Simulation summary

Formula, Case, Method, Remark, "E_removal (neutral HfCl3 to infinite separation, unrelaxed) [eV]"
"a-HfO2, initially bare, after adding HCl at 5.0 nm⁻²", "recoil ejection of HfCl3 from the surface, HfCl3 with its shared ligands kicked outward normal to the surface, its Hf bonded to 3 surface O atoms and its Cl atoms making 2 bonds to surface Hf, Hf 2.27 Å under the uppermost atom, 1.19 nm², 0 K", HSE06 on r2SCAN geometries, not checked against measurements; a learned potential made the glass, 12.64